The reaction AsH3(g) → AsH2* + H* (dissociative adsorption) at facing atoms of two dimer rows (bare Si and bare Si) on clean Si(001) 2×1 (periodic surface cell, 2.36 nm²) was studied in r2SCAN+rVV10 (remark: a state with two lone dangling bonds may have a lower, spin-polarized form), where its As–Si distance for the bond formed in the reaction, in the product equals 2.38 Å and its H–Si distance for the bond formed in the reaction, in the product equals 1.49 Å.